DFT results

* Cl-terminated Si(100)-(2×1) (one Cl per dimer atom) vs. a-HfO2 (6.7 OH/nm²), initial uptake of MoO2Cl2 after the inhibitor (dimethylamino)trimethylsilane (100 Pa; a layer with a one-molecule gap in each cell wherever it stays), precursor at 10 Pa: transition-state theory on optB88-vdW//r²SCAN+rVV10 (no better than guessing on published processes) (remark: r2SCAN+rVV10 missed its lab check on sticking probabilities; first steps on ideal surfaces, not a film's selectivity; one patch of a glass that a learned potential made; the limits are for a further step that takes 1 s or no time; this approach missed its lab check on selectivity) lower bound on log10 of the uptake rate on chlorine-terminated silicon relative to HfO2 at 250 °C -13.8, upper-bound log10 relative uptake rate on Cl-passivated Si with respect to HfO2 at 250 °C -7.0